DFT results

Task: estimate the r2SCAN with HSE06's shift result for glassy titanium bismuth oxide (Ti₀.₇₅Bi₀.₂₅O₁.₈₇₅) (remark: a learned potential made the glass).
Answer: calculated optical band gap Eg from the Tauc plot 3.67 eV and refractive index at 633 nm 2.447

Task: estimate the r2SCAN with HSE06's shift result for glassy Se-Te-Ge (29 at.% Te and 25 at.% Ge, balance Se) (remark: a learned potential made the glass; this method failed a lab check: Tauc gap, between like materials).
Answer: calculated optical band gap Eg from the Tauc plot 1.12 eV

Task: estimate the r2SCAN with HSE06's shift result for glassy S-Te-Ge (35 at.% Te and 26 at.% Ge, balance S) (remark: a learned potential made the glass; this method failed a lab check: Tauc gap, between like materials).
Answer: calculated optical band gap Eg from the Tauc plot 0.976 eV

Q: What does r2SCAN with HSE06's shift give for glassy Si₃₃.₈B₅.₁Al₃.₄O₁₂.₇N₄₅ (remark: a learned potential made the glass)?
A: The calculated optical band gap Eg from the Tauc plot is 4.54 eV and the refractive index at 633 nm is 1.944.

Q: What does r2SCAN with HSE06's shift give for amorphous Si80B20 oxynitride with 30% N (remark: a learned potential made the glass)?
A: The calculated optical band gap Eg from the Tauc plot is 5.09 eV and the refractive index at 633 nm is 1.613.

Q: What does r2SCAN with HSE06's shift give for glassy Si₂₇.₉B₁₀.₉O₃₉.₂N₂₂ (remark: a learned potential made the glass)?
A: The calculated optical band gap Eg from the Tauc plot is 5.33 eV and the refractive index at 633 nm is 1.655.

Task: estimate the r2SCAN with HSE06's shift result for glassy aluminum calcium strontium silicon oxide (Al₀.₄₆Ca₀.₂₅Sr₀.₂₂Si₀.₀₇O₁.₃) (remark: a learned potential made the glass).
Answer: calculated optical band gap Eg from the Tauc plot 5.22 eV and refractive index at 633 nm 1.688

Q: What does r2SCAN with HSE06's shift give for amorphous Nb50Hf23La19Al8 oxide (remark: a learned potential made the glass)?
A: The calculated optical band gap Eg from the Tauc plot is 4.47 eV and the refractive index at 633 nm is 2.087.

Q: What does r2SCAN with HSE06's shift give for glassy Sb-Te-Si (32 at.% Te and 18 at.% Si, balance Sb) (remark: a learned potential made the glass; this method failed a lab check: Tauc gap, between like materials)?
A: The calculated optical band gap Eg from the Tauc plot is 0.380 eV.

Task: estimate the r2SCAN with HSE06's shift result for glassy Si₃₄.₇B₅.₂O₂₅.₈N₃₄.₃ (remark: a learned potential made the glass).
Answer: calculated optical band gap Eg from the Tauc plot 5.05 eV and refractive index at 633 nm 1.792

Task: estimate the r2SCAN with HSE06's shift result for glassy Hf₂₅Si₁₃.₅O₃₀.₈N₃₀.₈ (remark: a learned potential made the glass).
Answer: calculated optical band gap Eg from the Tauc plot 3.65 eV and refractive index at 633 nm 2.264

Task: estimate the r2SCAN with HSE06's shift result for glassy Se-Te-Ge (36 at.% Te and 25 at.% Ge, balance Se) (remark: a learned potential made the glass; this method failed a lab check: Tauc gap, between like materials).
Answer: calculated optical band gap Eg from the Tauc plot 1.06 eV

Task: estimate the r2SCAN with HSE06's shift result for glassy silicon boron aluminum oxide (Si₀.₅B₀.₃₅Al₀.₁₅O₁.₇₅) (remark: a learned potential made the glass).
Answer: calculated optical band gap Eg from the Tauc plot 7.45 eV and refractive index at 633 nm 1.469

Q: What does r2SCAN with HSE06's shift give for glassy lanthanum hafnium lead tellurium oxide (La₀.₅Hf₀.₄Pb₀.₀₅Te₀.₀₅O₁.₇) (remark: a learned potential made the glass)?
A: The calculated optical band gap Eg from the Tauc plot is 4.35 eV and the refractive index at 633 nm is 2.084.

Q: What does r2SCAN with HSE06's shift give for amorphous La80Hf20 oxynitride with 44% N (remark: a learned potential made the glass)?
A: The calculated optical band gap Eg from the Tauc plot is 2.94 eV and the refractive index at 633 nm is 2.424.

Q: What does r2SCAN with HSE06's shift give for glassy Se-Ge-Te-S (27 at.% Ge, 20 at.% Te and 12 at.% S, balance Se) (remark: a learned potential made the glass; this method failed a lab check: Tauc gap, between like materials)?
A: The calculated optical band gap Eg from the Tauc plot is 1.25 eV.

Q: What does r2SCAN with HSE06's shift give for amorphous Ag24Ge24S52 (remark: a learned potential made the glass; this method failed a lab check: Tauc gap, between like materials)?
A: The calculated optical band gap Eg from the Tauc plot is 1.88 eV.

Q: What does r2SCAN with HSE06's shift give for glassy Si₂₆.₁Mg₁₅.₃O₄₁N₁₇.₆ (remark: a learned potential made the glass)?
A: The calculated optical band gap Eg from the Tauc plot is 5.33 eV and the refractive index at 633 nm is 1.704.

Task: estimate the r2SCAN with HSE06's shift result for glassy gallium germanium tungsten silicon oxide (Ga₀.₅Ge₀.₂W₀.₂Si₀.₁O₁.₉₅) (remark: a learned potential made the glass).
Answer: calculated optical band gap Eg from the Tauc plot 4.28 eV and refractive index at 633 nm 1.778

Task: estimate the r2SCAN with HSE06's shift result for glassy hafnium bismuth zirconium tantalum oxide (Hf₀.₅₁Bi₀.₂₇Zr₀.₁₅Ta₀.₀₇O₁.₉) (remark: a learned potential made the glass).
Answer: calculated optical band gap Eg from the Tauc plot 4.08 eV and refractive index at 633 nm 2.231

Task: estimate the r2SCAN with HSE06's shift result for amorphous Si72Zr22Ca6 oxynitride with 67% N (remark: a learned potential made the glass).
Answer: calculated optical band gap Eg from the Tauc plot 3.61 eV and refractive index at 633 nm 2.076

Q: What does r2SCAN with HSE06's shift give for glassy silicon aluminum yttrium oxide (Si₀.₅₇Al₀.₂₇Y₀.₁₆O₁.₇₈₅) (remark: a learned potential made the glass)?
A: The calculated optical band gap Eg from the Tauc plot is 6.45 eV and the refractive index at 633 nm is 1.609.

Task: estimate the r2SCAN with HSE06's shift result for amorphous Hf61Si39 oxide (remark: a learned potential made the glass).
Answer: calculated optical band gap Eg from the Tauc plot 5.91 eV and refractive index at 633 nm 1.873

Q: What does r2SCAN with HSE06's shift give for amorphous Si71Al29 oxide (remark: a learned potential made the glass)?
A: The calculated optical band gap Eg from the Tauc plot is 6.76 eV and the refractive index at 633 nm is 1.508.